Computed values

* MgMnV₅O₁₂ [P1]: r2SCAN+U Mn 3d orbital occupancy per atom 5.1, occupied Mn 3d band center relative to the valence band maximum -3.61 eV, V 3d orbital occupancy per atom 3.0, occupied V 3d band center relative to the valence band maximum -4.35 eV, O 2p orbital occupancy per atom 4.9, occupied O 2p band center relative to the valence band maximum -4.80 eV
* Hf₂ZrZn₉ [R-3m]: r2SCAN Hf 5d orbital occupancy per atom 3.7, normalized first moment of the occupied Hf 5d projected density of states about E_F -1.79 eV, Zr 4d orbital occupancy per atom 3.7, normalized first moment of the occupied Zr 4d projected density of states about E_F -1.69 eV, Zn 3d orbital occupancy per atom 9.9, normalized first moment of the occupied Zn 3d projected density of states about E_F -7.61 eV